| Compound | Space group | System | Theory | Remark | Result |
|---|---|---|---|---|---|
| C | Fd-3m | Al on C's site next to Al on C's site, charge +1, spin 1/2, about Cs symmetry, nucleus: C with 3 C at 1.50 to 1.53 Å and 1 Al at 1.86 Å, 2.8 Å from the atom with the most spin, mean of 2 alike | DFT-HSE06 | - | A$_{iso}$(¹³C) 17.4 MHz; ¹³C anisotropic hyperfine parameter b (A∥ = a + 2b) 8.88 MHz; spin density integrated over the atom's Voronoi cell 0.071 electrons; s-projected spin magnetization within the atom's PAW sphere 0.004 electrons; p-orbital spin population in the atom's PAW sphere 0.046 electrons |
| hydroxylated anatase TiO$_2$(001) with 4.7 terminal OH groups per nm² | - | band of the Ti-O stretch of OH bonded to Ti (mixed with the bend of OH bonded to Ti; torsion of OH bonded to Ti; the higher in wavenumber of 2 such; 4 modes per cell), 1.3 nm² surface cell | r2SCAN+rVV10 | such values missed their lab check in r2SCAN+rVV10; the real surface's full reconstruction is left out | ν̃_harm of the band's lowest-wavenumber component 796 cm⁻¹; ν̃_harm of the band's highest-wavenumber component 842 cm⁻¹ |
| silicon vacancy (V_Si) near the interface of SiO$_2$ with (001)-oriented Si$_{0.75}$Ge$_{0.25}$ coherently strained to silicon | - | Si$_{0.75}$Ge$_{0.25}$ side of interface 1, d = 3.5 Å | DFT-r2SCAN | one site in one model; a nearby site is lower; a lower state of another sort isn't counted; includes a wider rearrangement of the stack; the same calculation in HSE06 missed its lab check | (0/-1) charge transition level above the VBM of Si$_{0.75}$Ge$_{0.25}$ 0.24 eV; (-1/-2) charge transition level above the VBM of Si$_{0.75}$Ge$_{0.25}$ 0.55 eV |
| the second transition state in the aqueous cleavage of the Hf-O bond of HfF3-OHf(OH)3 (a cluster model of HfO2) by HF with H3O⁺ | - | 3 further explicit waters, etchant at 1 mol/L, its parts already together, a path on which the metal first binds the new group; at this point: Hf-O breaks | ωB97M-V/SMD//B3LYP-D4 | - | WBI of the Hf–O bond to the leaving group 0.12; intrinsic atomic orbital (IAO) charge on the Hf center 1.90 e; leaving-oxygen IAO charge -0.81 e |
| hydroxylated m-ZrO$_2$(-111) at a bridging OH coverage of 4.5 nm⁻² | - | C atom (in C9H17N2O3Zr; bonded to 3 H and N; one of 3 alike) of the adsorbed product of the step O-Zr(C5H5)(NMe2)2* + O3 → O-Zr(C5H5)(NMe2)(NMeCH2-OOOH)* (earlier: ZrCp(NMe2)3 binds at O-H and loses NMe2 as HNMe2), surface concentration Γ = 0.75 nm⁻² | PBEsol ΔSCF on r2SCAN+rVV10 geometries | not checked against measurements; the product may have lower forms | XPS chemical shift of C 1s relative to carbon bonded to 3 H and N in gaseous cyclopentadienyl tris(dimethylamino)zirconium -0.90 eV |
| MgZn7Se8 | F-43m | W on Zn's site, an ordered alloy, on the 4b site with 4 Se neighbours at a mean 2.47 Å | DD-RSH-CAM | - | highest stable charge q 2 e; lowest stable charge state q -1 e |
| the aqueous cleavage of the Si-N bond of Si(OSiH3)(NH2)2-NHSiH3 (a cluster model of silicon oxynitride) by HF with HCl | - | 3 further explicit waters, etchant at 1 mol/L, its parts already together, an alternative to the lowest path found, associative path | r2SCAN-D4/SMD//B3LYP-D4 | this method missed its lab check; ωB97M-V's Si-N barriers are far below those from measured etch rates | Gibbs free energy of activation ΔG‡ at 25 °C for the greatest climb from the reactants or any previously reached minimum 30.4 kJ mol⁻¹ |
| gallium zinc oxide (amorphous, 5 Ga per 1 Zn) | - | O atom (bonded to 3 Ga; 3.73 Å from the defect) at interstitial H (charge +1; as a hydroxyl; nearest metals Ga at 2.4 Å, Zn at 2.5 Å, Zn at 2.5 Å, Ga at 2.6 Å and Ga at 2.8 Å) | DFT-r2SCAN | such values missed their lab check; a learned potential made the glass | oxygen-17 quadrupolar coupling C_Q 5.27 MHz; EFG asymmetry parameter η 0.57 |
| thermal ALD of Ni2Al3 on Al-terminated Ni2Al3(10-11) from Ni(CH2CHCH2)2, then AlI3, then H2 | - | doses: 10 Pa for 2 s then 100 Pa for 10 s then 100 Pa for 10 s, with 5 s purges | a mean-field microkinetic model on rev-vdW-DF2 (worse than guessing on published processes) | this model missed its lab check; growth from the precursor alone may be false; the precursor already loosens a ligand as it lands; the model has no sink for the precursor's carbon, so any that stays limits growth; saturation is unsure, as dense layers rebuild the surface; self-limited growth, off the film's composition, with solid C favoured | net Al GPC at 400 °C 0.064 atoms/nm²; net Ni GPC at 400 °C 1.1 atoms/nm² |
| dissociation of adsorbed Al(N(CH$_3$)$_3$) into adsorbed Al and adsorbed N(CH$_3$)$_3$ on Al/Ru-terminated RuAl(110) | - | - | optB88-vdW//rev-vdW-DF2 | this method puts whole depositions too far uphill | reaction energy E$_{rxn}$, non-interacting separate adsorbates 0.13 eV |
| monoclinic HfO$_2$(001)/amorphous SiO$_2$ stack | - | O atom (bonded to 4 Hf at 2.17 to 2.22 Å; 3.2 Å from the defect's centre; 2.6 Å into the monoclinic HfO2 from the interface) at an O vacancy (charge +1; spin moment 1 μB; 0.8 Å into the monoclinic HfO2 from the interface) in a stack | HSE06 ΔSCF | atoms' shifts narrowly missed their lab check; one small model of the interface; the mean of any spin-split line | change in the same atom's O 1s binding energy on introducing the defect 0.39 eV |
| cleavage of the Mo–O bond by aqueous F⁻ in the MoO$_2$(OH)-OMoO$_2$OH cluster model of MoO$_3$ | - | pathway with the entering group first bound to the metal, at 1 M etchant with 6 more explicit waters | B3LYP-D4/C-PCM | this method missed its lab check; rough, as its top isn't a saddle; the metal has fewer neighbors than in many solids, so may react far more easily than its film; the metal may hold too few waters; ωB97M-V's barriers on metals are below measured ones; forms with a further bridge, which can be much lower, were left out | Gibbs free energy at 25 °C of the upper point relative to the lower point (points taken from the ωB97M-V barrier) 30.6 kJ mol⁻¹ |